[ωB97M-V/SMD//B3LYP-D4 with 12 explicit outer waters] aqueous [Sr(NO3)(OH)(H2O)6], tricapped trigonal prismatic, singlet, ligand bound by 2 O; ligand, in any protonation state: nitrate: sum of IAO charges on the outer-shell water molecules = 0.09 e
[ωB97M-V/SMD//B3LYP-D4 with 12 explicit outer waters] [Fe(C5H8NO4)(OH)(H2O)3]⁺(aq), octahedral, sextet, ligand bound by 1 amine N and 1 carboxyl O, protonated at carboxyl O; ligand, in any protonation state: L-glutamate: sum of IAO charges on the outer-shell water molecules = 0.29 e
[ωB97M-V/SMD//B3LYP-D4 with 12 explicit outer waters] neutral complex [Ce(C6H5O7)(OH)(H2O)4] in water, square antiprismatic, singlet, ligand bound by 1 alcohol O and 2 carboxyl O, protonated at carboxyl O; ligand, in any protonation state: citrate: sum of IAO charges on the outer-shell water molecules = 0.03 e
[ωB97M-V/SMD//B3LYP-D4 with 12 explicit outer waters] dication [Hg(C6H5N3)(H2O)5]²⁺ in water, octahedral, singlet, ligand bound by 1 ring N, protonated at ring N; ligand, in any protonation state: benzotriazole: sum of IAO charges on the outer-shell water molecules = 0.49 e
[ωB97M-V/SMD//B3LYP-D4 with 12 explicit outer waters] [Au(C2H4NO2)(OH)]⁻ anion in water, linear, singlet, ligand bound by 1 amine N; ligand, in any protonation state: glycinate: sum of IAO charges on the outer-shell water molecules = -0.48 e
[ωB97M-V/SMD//B3LYP-D4 with 12 explicit outer waters] neutral complex [Ce(C10H13N2O8)(H2O)2] in water, dodecahedral, doublet, ligand bound by 2 amine N and 4 carboxyl O, protonated at carboxyl O; ligand, in any protonation state: ethylenediaminetetraacetate: sum of IAO charges on the outer-shell water molecules = -0.12 e